| Compound | Space group | Case | Method | Remark | on-site force constant of Ni along the softest direction [eV/Å²] | Intermediate principal on-site spring constant k_mid of nickel [eV/Å²] | on-site IFC of Ni (stiffest axis) [eV/Å²] |
|---|---|---|---|---|---|---|---|
| 3C-SiC | F-43m, no. 216 | Ni_Si, defect charge -1, spin magnetic moment 3 μ_B | DFT-PBEsol | its small supercell probably lowers the symmetry; from a small supercell, whose images affect the defect strongly | 13.3 | 13.3 | 13.5 |